DFT results

Calculations on Hf₀.₂₅Zr₀.₇₅O₂ (Pca2₁) doped with Ce at 3.12% of the cation sublattice (0 GPa, one Zr₂₄Hf₇CeO₆₄ quasirandom supercell, spatially uniform +P to −P switching, cross-plane oxygen motion through Pbcm) with LDA (remark: the same calculation in r2SCAN+rVV10 missed its lab check; real films switch at far lower fields) yield an Ec (intrinsic, max. path slope, forward) of 14.7 MV/cm and an intrinsic coercive field from max. dE/dP along the path, backward switching of 14.7 MV/cm.
Calculations on the boron interstitial (Bᵢ) in Si (charge 0, spin 1/2, about Cs symmetry, nucleus: Si with 4 Si at 2.33 to 2.36 Å, 3.26 Å from the atom with the most spin) with PBEsol on HSE06 geometries (remark: this charge is never the stable one) yield a spin density integrated over the atom's Voronoi cell of 0.113 electrons.
Calculations on a free-standing ZrO₂ slab (parent phase: polar orthorhombic Pca21, orientation: (001), cation layers: 2) (polar axis along c, 2 H₂O adsorbed on each surface and 1 H⁺ transferred from the positive to the negative surface per 27 Å² cell) with one-shot HSE06 on r2SCAN+rVV10 orbitals and geometries (remark: this method missed its lab check; sensitive to the arrangement of H; the k-mesh can miss a band edge) yield an ionization energy from the bulk VBM at the positive polar surface of 6.97 eV and an IP (bulk VBM, P⁻ surface) of 6.61 eV.
Calculations on CH₃N(C)CH₂CH₂N(ads) on NiAl(110) with Al/Ni termination with RPBE//rev-vdW-DF2 (remark: the same calculation in rev-vdW-DF2 missed its lab check) yield an energy of formation from CH₄(g), NH₃(g) and H₂(g) of 6.61 eV.
With r²SCAN, we obtain for an O atom (bonded to 3 In and 1 Ga; 3.75 Å from the defect) at an O vacancy holding one H (charge +1; as H on metal; the missing O was bonded to 3 In; nearest metals In at 2.0 Å, In at 2.2 Å, In at 2.5 Å, Ga at 3.4 Å and In at 3.4 Å) in indium gallium oxide (amorphous, 1 In per 1 Ga) (remark: such values missed their lab check; a learned potential made the glass) an electric quadrupole coupling constant C_Q of the O-17 nucleus of 1.27 MHz and a η (EFG) of 0.36.
With rev-vdW-DF2, we obtain for the elementary step cyclo[C(C(CH₃)₂)CHCHC(CH₃)CHCH]* + O* -> cyclo[C(C(CH₂)(CH₃))CHCHC(CH₃)CHCH]* + OH* on the Ru(10-11) surface (remark: this method missed its lab check) an E_act vs. separately adsorbed reactants of 1.17 eV.
With r²SCAN, we obtain for a substitutional germanium impurity at the silicon site (Ge_{Si}) in C54-TiSi₂ (remark: not checked against measurements) a relaxation volume ΔV_rel of 2.8 Å3, a rate of change of formation energy with (001) in-plane biaxial tensile strain of -45 meV/% and a strain coefficient of the formation energy for uniaxial stress along [100], tension positive of -21 meV/%.
With PBE0-D3(BJ), we obtain for gaseous [AlCl2(OiPr)]2 a d(Al-Cl), centre to ligand of 2.098 angstrom, a d(Al-O), centre to ligand of 1.815 angstrom, an intrinsic atomic orbital charge on the central Al of 1.12 e, a QTAIM charge on the central Al of 2.49 e and a M–M distance, where M is the central atom of 2.739 angstrom.
Calculations on CHCHCHCHCH(ads) on TiN(100) with N/Ti termination with RPBE//rev-vdW-DF2 (remark: the same calculation in rev-vdW-DF2 missed its lab check) yield a formation energy relative to CH₄(g) and H₂(g) of 8.41 eV.
Calculations on the ligand transfer F* + Hacac → acac* + HF, which hands acac to a top La atom (originally bonded to 9 F) on LaF3(0001) (1.33 nm² cell) with rev-vdW-DF2//r2SCAN+rVV10 (remark: not checked against measurements; other bonds change too; the product has a lower form) yield an energy of the separated products relative to the separated reactants of 0.50 eV and a desorption energy (E_des) of the gas-phase product of 0.86 eV.
With r2SCAN-D4//ωB97X-D3(BJ), we obtain for GeF⁺ formation from gas-phase GeFBr (e⁻ + GeFBr → GeF⁺ + Br + 2e⁻) (remark: not checked against measurements) a thermochemical threshold Eth(0 K) of 11.34 eV.
With r²SCAN, we obtain for nitrogen incorporated in place of oxygen in an amorphous oxide of In, Ga and Zn in the atomic ratio 3:2:1 (host O site with Ga/In/In/Zn neighbours originally at 1.91/2.17/2.21/2.24 Å) (remark: a learned potential made the glass; not checked against measurements, and a related check on crystals missed; the RPA puts such levels lower in energy; one site in one model) a (+/-) CTL below the CBM of 0.74 eV.
With RPBE ΔSCF on r2SCAN+rVV10 geometries, we obtain for a surface Cu atom (bonded to 9 Cu, and to F of the adsorbate; level with the adsorbate-free surface's top heavy atom; one of 3 alike) beside intact adsorbed MoF6 on bare Cu(111) (coverage 1.14 per nm²) (remark: its lab check passed, but had no case like this) a Cu 2p3/2 binding energy (referenced to the Fermi level, calibrated to one measured line) of 932.20 eV and a binding energy offset of the copper 2p3/2 photoemission peak from the substrate's own peak of -0.61 eV.
Calculations on RuO4 adsorbed on a-SiO₂ with an OH site density of 4.1 sites/nm² (in-plane cell area 1.45 nm²) with HSE06-D3(BJ)//r2SCAN+rVV10 (remark: not checked against measurements; one patch of a glass that a learned potential made; the slab has a lower form) yield a molecular E_ads, negative for exothermic adsorption of -0.70 eV.
Calculations on CoH(PF₃)₃(ads) → Co(PF₃)₃(ads) + H(ads) on Si-terminated CoSi₂(111) with optB88-vdW//rev-vdW-DF2 (remark: the same calculation in rev-vdW-DF2 missed its lab check) yield an activation energy from the adsorbed reactant of 0.36 eV.
Calculations on the transition state in the aqueous cleavage of the Si-O bond of Si(CH3)3-OSi(OH)3 (a cluster model of a silylated oxide or low-k film) by water (3 further explicit waters, in pure water, direct path with no adduct; at this point: Si-O forms, Si-O breaks and 3 H transfers) with ωB97M-V/SMD//B3LYP-D4 yield a Wiberg bond index (WBI) for the Si-O bond to the departing group of 0.43, an IAO charge on the central Si atom of 1.52 e, an intrinsic atomic orbital (IAO) charge of the departing oxygen of -0.81 e and a WBI(Si–O, forming) of 0.16.
With r2SCAN+rVV10//rev-vdW-DF2, we obtain for Co(PF3)2 adsorbed on Al/Co-terminated CoAl(110) (remark: the same calculation in rev-vdW-DF2 missed its lab check; the slab's lower magnetic state isn't used) a formation energy relative to Co(s), HF(g), PH₃(g) and H₂(g) of -4.85 eV.
Calculations on rutile TiO₂ with 2 Ti replaced by La and 1 oxygen vacancy in a supercell of 8 formula units (lowest-energy ordering identified, epitaxial (110) film strained biaxially by 0%, P1, parent rutile axes with a ≤ b, single-domain state at T = 0 K, strain held fixed) with r2SCAN+rVV10 with PBEsol's Born charges and ε∞ (remark: this method missed its lab check; the rutile cell is partly reconstructed; for one orientation of the dopants; undoped rutile TiO2 comes out much too soft) yield a minimum eigenvalue of the total (electronic + ionic) dielectric tensor of 13.7, an intermediate principal static relative permittivity of 25.5 and a largest principal component of the total (electronic + ionic) static dielectric tensor of 32.0.
With r2SCAN+rVV10, we obtain for the band of the N-H stretch of weakly hydrogen-bonded NH bonded to two Si (one mode per cell) at the reacting site after the step N-MoF5* + NH3 → N-MoF4(NH2)* + HF (earlier: MoF6 binds at N-H and loses F as HF; one surface proton had also moved) on β-Si₃N₄(0001) functionalized with NH₂ at 6.0/nm² and NH at 6.0/nm² (1.5 nm² per periodic cell) (remark: such values missed their lab check in r2SCAN+rVV10; the product may have lower forms) a harmonic frequency ω of 3452 cm⁻¹ and a harmonic wavenumber after deuteration (H → D) of 2523 cm⁻¹.
Calculations on the reaction Al(acac)* + 2 F* → Al vacancy + AlF2(acac)(g) at a top Al atom (originally bonded to 3 O and 3 F) on fluorinated α-Al2O3(0001), with 15.3 F per nm² (1.37 nm² cell) with RPBE//r2SCAN+rVV10 (remark: not checked against measurements) yield a desorption energy (E_des) of the etch product of -0.87 eV.
With ωB97M-V/C-PCM//B3LYP-D4, we obtain for the Si–Si bond-breaking reaction between HF₂⁻ and SiH₂(OH)-Si(GeH₃)₃, a cluster model for SiGe, in water (associative pathway, 3 additional explicit waters, etchant concentration 1 mol/L) (remark: this method missed its lab check) a maximum Gibbs energy rise from the reactants or any minimum to a later transition state at 25 °C of 57.6 kJ mol⁻¹ and a log10 of the Eyring rate constant per bond (s⁻¹) at 25 °C and 1 M etchant of 2.7.
With GGA-PBEsol, we obtain for Sr-doped tetragonal (P42/nmc) ZrO₂ with Sr on 3.12% of cation sites and compensating vacancies on 1.56% of O sites (lattice-matched to the polar phase's (001) plane under -3% biaxial strain, own minimum-energy orientation, cation disorder from a single Zr₃₁SrO₆₃ SQS) (remark: the same calculation in r2SCAN+rVV10 missed its lab check) a mean static dielectric constant at fixed strain of 41.8, an out-of-plane static permittivity at constant strain, with the four-fold axis perpendicular to the film of 21.3, a smallest principal value of εr^S (static) of 21.3, an intermediate principal low-frequency dielectric constant at constant strain, ionic plus electronic of 46.6 and a largest principal static εr at constant strain of 57.4.
Calculations on a bilayer of MoSSe (S-Mo-Se from the bottom) on MoSSe (Se-Mo-S from the bottom) in AbA CbC stacking (stacking notation starts at the bottom, capitals mark anions) with rev-vdW-DF2 (remark: not checked against measurements) yield a rigid-layer shear (C) mode frequency of 17.9 cm⁻¹ and an interlayer breathing mode frequency in the rigid-layer approximation of 30.8 cm⁻¹.
With ωB97M-V//ωB97X-D3(BJ), we obtain for the formation of Hf(SiH₂F)F₃ from HfF₄ and SiH₂ via gas-phase insertion (remark: this method missed its lab check on transition metals' reaction enthalpies) a ΔrH(298 K) of -111.5 kJ mol⁻¹, a molar Gibbs energy change on reaction at 100 °C and a pressure of 1 bar of -62.8 kJ mol⁻¹, a molar Gibbs energy change on reaction at 200 °C and a pressure of 1 bar of -48.8 kJ mol⁻¹, a molar Gibbs energy change on reaction at 300 °C and a pressure of 1 bar of -34.7 kJ mol⁻¹ and a molar Gibbs energy change on reaction at 400 °C and a pressure of 1 bar of -20.6 kJ mol⁻¹.